First-principles data

## SrBaO4 (space group #12), P = 8 GPa
HSE06 results
calculated energy band gap: 4.15 eV

## Ta5VCr2 (space group I4/mmm), +4.5% biaxial strain in the (110) plane
HSEsol results
V/N: 16.3 Å3/atom